Simulation summary

We ran PBE+D3(BJ) on MgSn5O6 [Pm] (at 2.5 GPa) and found that its atomic volume is 17 Å³/atom. When monoclinic V3RbO8 [P2_1/m] is calculated with PBE+U, the formation enthalpy is -2.4 eV/atom. When monoclinic MgGeN2 [P2_1/c] (+2% isotropic strain within the (010) plane) is calculated with RPBE (remark: doubtful), the hole conductivity effective mass (directional harmonic mean) is 1.001 m_e. When ZrTiVN3 [P3m1] (+0.8% uniaxial strain along [1-100]) is calculated with MS2, the DOS near E_F (about ±0.2 eV) is 0.502 states/eV per atom.